| Compound | Space group | System | Theory | Remark | Result |
|---|---|---|---|---|---|
| amorphous InGaZnO_x (In/Ga/Zn molar ratio 3/1/1) | - | O atom (bonded to 4 In; 3.84 Å from the defect) at an O vacancy (charge 0; the missing O was bonded to 2 In and 2 Zn; nearest metals In at 1.6 Å, In at 1.8 Å, Zn at 2.3 Å, Zn at 2.5 Å and Zn at 3.2 Å) | LAK on r2SCAN geometries | such values missed their lab check; a learned potential made the glass; includes a lasting rearrangement of the glass | quadrupole coupling C_Q of ¹⁷O 4.11 MHz |
| reconstructed, F-bearing fluorinated wurtzite ZnO(101̄0) after substitution of F for O (3.0 O sites per nm², 2 F per site) | - | periodic surface cell, 1.34 nm² in area | RPBE//r2SCAN+rVV10 | a rebuilt layer, which a real surface needn't reach | shift of the vacuum level from the unmodified surface (against the potential deep in the slab) 0.38 eV |
| ordered Hf₀.₅Zr₀.₅O₂ | Pc | pair made of a H interstitial defect and Ta on the Hf site, N↑ − N↓ equivalent to 1 μB at q = -1 and 0 μB at q = -2, higher-lying local minimum at q = -2 | HISS + one-dimensional multiphonon theory with HSE06 coupling | a lower electronic state was found; such values missed their lab check badly, and real capture can be far faster | direct multiphonon capture cross-section at 300 K (electron capture at charge -1) 1.1e-18 cm² |
| Hacac/Ir(100) | - | Hacac: acetylacetone (enol) | optB88-vdW//rev-vdW-DF2 | the same calculation in rev-vdW-DF2 missed its lab check | adsorption energy (negative if bound) -2.19 eV; formation energy (against CH4(g), H2O(g) and H2(g)) 3.04 eV |
| interstitial hydrogen near the interfaces of a HfO₂/SiO₂ bilayer dielectric on Si(001) | - | 2.0 Å into amorphous HfO₂ from interface 3 (the second SiO₂/HfO₂ interface), bonded to 1 O at charge +1 and to 2 Hf at charge -1 | HSE06 | one site in one model; its depth differs with its charge | net spin moment (charge state -1) 0.00 μB; length of the H atom's shortest bond, to Hf (charge state -1) 1.979 Å; intrinsic atomic orbital (IAO) charge of the H atom (charge state -1) -0.35 e |
| monoclinic hafnium(IV) oxide | - | pair made of Nb on the Hf site and N on the O site, charge -1, spin 1/2, on the O site with 4 Hf at a mean 2.20 Å, about C1 symmetry, nucleus: Hf with 6 O at 2.06 to 2.25 Å and 1 N at 2.12 Å, 3.34 Å from the atom with the most spin, mean of 2 alike | HSE06 | hardly checked against measurements for such a metal; the isotropic part lacks core polarization | principal ¹⁷⁷Hf hyperfine value (smallest in size) 18.5 MHz; principal ¹⁷⁷Hf hyperfine value (middle in size) 19.5 MHz; principal ¹⁷⁷Hf hyperfine value (largest in size) 20.4 MHz |
| alpha-germanium | - | pair made of substitutional Si and substitutional As, at the measured lattice, charge +1, C3v symmetry, local vibrational mode: the 2nd highest of 2, mainly a stretch of As-Si | PBEsol | - | harmonic wavenumber (64-site cell, one k-point) 345 cm-1 |
| one additional Cl atom incorporated in an amorphous W₂C matrix | - | one cell, most favorable site, W–2.38/2.44/2.47/2.82/3.04/3.04 Å | r2SCAN | a most stable site has a host atom moved to another place, and a lower one may have been missed; a learned potential made the glass | Bader charge of Cl -0.69 e; rough partial volume of Cl 17.1 Å³; largest displacement of a host atom (one of W) 2.31 Å |
| reaction Ni(Me-amd)2(g) + 8 H2O(g) → Ni(s) + 4 CO2(g) + 4 HCN(g) + 15 H2(g) | - | Me-amd: N,N'-dimethylacetamidinate | CCSD(T) with measured sublimation enthalpies | - | reaction enthalpy at 298 K 8.19 eV |
| galena (lead monosulfide) | - | Si on the Pb site, at the chemical-potential limit giving the lowest formation energy, Δμ(Si) = 0 eV, Δμ(Pb) = -0.06 eV (elemental references) | r2SCAN+rVV10 with HSE06 band edges | not checked against measurements | formation energy with Fermi level at valence band top (charge +2) 0.03 eV; formation energy with Fermi level in mid gap 0.83 eV |
| amorphous In-Zn oxide (In:Zn = 2:1) | - | In atom (neighbours O at 2.09, 2.16 and 2.18 Å; H at 1.87 Å; nearest metal In at 3.26 Å; 1.87 Å from the defect) at an O vacancy with one H 3.3 Å away (charge 0; as H on metal; the missing O was bonded to 1 In and 2 Zn; the metals nearest to the vacant site are In at 2.0 Å, In at 2.0 Å, In at 2.6 Å, In at 2.7 Å and In at 3.8 Å) | HSE06 on r2SCAN geometries | not checked against measurements; a learned potential made the glass; it may ionize in a larger cell; this method's Ga and In couplings were 30 to 70% too small in two measured radicals; the isotropic part lacks core polarization; this form is never the stable one in HSE06 | isotropic ¹¹⁵In hyperfine coupling 1403 MHz; principal ¹¹⁵In hyperfine value (smallest in size) 1345 MHz; principal ¹¹⁵In hyperfine value (middle in size) 1349 MHz; principal ¹¹⁵In hyperfine value (largest in size) 1516 MHz |
| clean SnO₂(110) (rutile) | - | band of the Mo-O stretch of O bonded to Mo and Sn (one mode per cell) at the reacting site after the step MoO2Cl2 → MoO2Cl* + Cl*, computational cell 1.3 nm² in area | PBEsol | the product may have lower forms | mean length of the stretching bonds 1.789 Å |